DFT results

At the DD-r²SCAN level, a complex of a substitutional C impurity at the O site and an O vacancy in alpha-Al2O3 [R-3c] (total spin moment of 0 μB in the +2 charge state and 1 μB in the +1 charge state, with a metastable structure in the +2 charge state) (remark: a lower electronic state was found; one vibration describes it poorly; such values missed their lab check) shows a HR factor, q = +2, starting at the q = +1 geometry of 31, an effective phonon frequency ħΩ for charge state +2 in the +2/+1 configuration coordinate diagram of 37 meV, a HR factor, q = +1, starting at the q = +2 geometry of 68, an effective phonon frequency ħΩ for charge state +1 in the +2/+1 configuration coordinate diagram of 51 meV and an emission FWHM at 0 K for hole capture in charge state +1 of 0.56 eV.

According to HISS, a substitutional C impurity at the O site in B1 MgO (N↑ − N↓ equivalent to 2 μB at q = +2 and 3 μB at q = +1) (remark: one charge is never the lowest (negative U); a lower electronic state was found; one vibration describes it poorly; from an extrapolated curve; such values missed their lab check) has a HR factor, q = +2, starting at the q = +1 geometry of 27.